Simulation summary

* ordered Hf0.5Zr0.5O2 (Pc, monoclinic), Si–C defect pair (Si_Hf–C_O), polar orthorhombic, layer-by-layer Hf/Zr ordering on (001), defect charge +2, O site (nearest neighbors: 2 Hf at 2.12–2.24 Å, 2 Zr at 2.15–2.26 Å): r²SCAN Bader charge of one Zr atom 3.6 Å from the defect center 2.69 e, Bader charge of one Hf atom 3.7 Å from the defect center 2.66 e, Bader charge of one Zr atom 5.5 Å from the defect center 2.69 e
* adsorbed SiHF on Co/Si-terminated CoSi2(110): optB88-vdW//rev-vdW-DF2 (remark: the same calculation in rev-vdW-DF2 missed its lab check) formation energy relative to HF(g), SiH4(g) and H2(g) -1.79 eV